formula & symmetry & system & method & result \\
\hline
GaSiCN & P3m1 & - & r2SCAN & E_form -0.5 eV/atom \\
VAgTl2O4 & C2/c & - & r2SCAN+U & compression modulus 18 GPa \\
InSn3Sb & Imm2 & - & r2SCAN, with independent particles & 365 nm k value of the film 2.97; Re(ñ) of the film at 365 nm 3.68 \\
AlIr2ReY4CaH24 & R3m & gap: G0W0, wavelength: 193, period: 100, width: 30, height: 150 & r2SCAN with the gap of G₀W₀@r2SCAN, with independent particles & Re(ñ) of the film at 193 nm 2.57; 193 nm k value of the film 1.08 \\
TaPdPt2 & I4/mmm & (114) surface & r2SCAN & work function φ 4.6 eV \\
SnGa2GeO7 & P-1 & - & HSE06 & calculated minimum direct band gap 3.85 eV; volumetric mass density 6.49 g/cc; ΔE vs. competing phases 58 meV atom⁻¹ \\
BiLi2SbSe4 & C2 & - & r2SCAN+rVV10 & volumetric mass density 5.74 g/cc; ΔE vs. competing phases 11 meV atom⁻¹; cohesive energy 3.18 eV/atom \\
Cu4SiAsSe4 & I-4 & - & r2SCAN & intermediate-to-maximum principal plasma frequency ratio 1; flat-surface solar absorptance 61 %; visible light transmittance of a film 200 nm thick 3 %; localized surface plasmon resonance quality factor −ε1/ε2 at 555 nm 0.00; spectral reflectance at 555 nm 14 %; reflectance difference between polarizations at 555 nm 4 points \\
Mg5ZnNO10H7F4 & P21 & - & r2SCAN+rVV10 & compression modulus 49 GPa \\
Sn2SeS & Pmn21 & (011) surface & r2SCAN & surface energy 0.2 J/m² \\
LaCaO2 & R-3m & - & r2SCAN & compression modulus 121 GPa \\
ordered GeAs1.5P0.5 & Pmm2 & temperature: 300 & Boltzmann equation in PET-MAD, on a structure that the potential relaxed and DFT didn't & direction-averaged lattice thermal conductivity at room temperature from the phonon BTE with a machine-learning interatomic potential 6.87 W/m·K; κph at room temperature along the most thermally conductive direction, from the BTE using a machine learning potential (MLP) 11.13 W/m·K; lattice thermal conductivity along the least conductive direction at room temperature (BTE, machine-learned potential) 0.93 W/m·K; anisotropy factor κ_lat(max)/κ_lat(min) at room temperature from the BTE with MLIP force constants 11.95; Tr(κL)/3 of the isotope-pure crystal at room temperature from the phonon Boltzmann equation with an ML interatomic potential 6.96 W/m·K; phonon ⟨Γ/ω⟩ at room temperature (MLIP, BTE) 0.60 % \\
Au5K(11-21) surface & P6/mmm & - & r2SCAN & surface energy 0.8 J/m² \\
Li4B3C5 & P63/mmc & - & phonons alone in r2SCAN, at 300 K & electron mean free path λ at room temperature (r2SCAN) 41.8 nm \\
Ba5O4 & Immm & - & r2SCAN+rVV10 & volumetric mass density 5.76 g/cc; ΔE vs. competing phases 59 meV atom⁻¹; cohesive energy 4.96 eV/atom; D(EF) 0.34 per eV per atom \\
Be3SiAs2Se2 & P-4m2 & - & HSE06 & electron Fermi-surface complexity factor calculated with the HSE06 hybrid functional 2.1; me* (HSE06, lightest direction) 0.30 m_e; largest principal electron effective mass (HSE06) 23.03 m_e; HSE06 minimum direct CB1–CB2 splitting near the CBM 0.11 eV; assured HSE06 conduction-band complexity factor 2.1; assured HSE06 electron DOS effective mass 0.59 m_e \\
Sn2GeRuS4 & Cc & - & r2SCAN & compression modulus 63 GPa \\
K2NaTlZn6O8 & P21 & temperature: 300 & HSE06 & lattice thermal conductivity along the most conductive direction at room temperature from the Boltzmann transport equation with HSE06 1.38 W/m·K; isotropic average of κl at room temperature in the absence of isotopic disorder (HSE06 Boltzmann transport calculation) 1.08 W/m·K; τ_4ph⁻¹/τ_tot⁻¹ for heat-carrying phonons at room temperature (HSE06, Boltzmann equation) 12.9 %; MFP below which phonons contribute 50% of κ_lat at room temperature (HSE06, BTE) 6.7 nm; κ_lat (a axis, 300 K, HSE06 BTE) 0.86 W/m·K; lattice thermal conductivity along the b axis at room temperature from the Boltzmann transport equation with HSE06 1.02 W/m·K \\
FeMo8Ta(110) surface & P4/m & - & r2SCAN & surface energy 3.2 J/m² \\
ordered Sb2Se2.5S0.5(30-1) surface & P21/m & - & r2SCAN+rVV10 & surface energy 0.3 J/m² \\
ReWB4 & Pmma & - & r2SCAN & compression modulus 339 GPa \\
Sn2CdI6 & R-3 & carriers: holes & HSE06 & hole mass mh along the lowest-mass direction with the HSE06 hybrid functional 1.03 m_e; maximum effective mass of holes over all directions with the HSE06 hybrid functional 2.14 m_e; assured hole DOS mass mdh calculated with the HSE06 hybrid functional 4.64 m_e; Nv*K* for holes (HSE06) 7.2; assured hole complexity factor calculated with the HSE06 hybrid functional 7.2; HSE06 minimum direct VB1–VB2 splitting near the VBM 0.18 eV \\
NiGeO3 & R-3 & - & r2SCAN & volumetric mass density 6.21 g/cc; ΔE vs. competing phases 28 meV atom⁻¹; cohesive energy 4.98 eV/atom \\
AlGa2Pt2(11-20) surface & P3m1 & - & r2SCAN & surface energy 1.2 J/m² \\